First-principles data

LDA predicts that Ca-substituted perovskite SrTiO3 (4 Ca on Sr sites per 8 formula units) (one quasi-random cell, (001) film at -3% biaxial strain, space group P42mc) (remark: not checked against measurements; for one orientation of the dopants) has a mean in-plane stress (positive if tensile) of -7.0 GPa.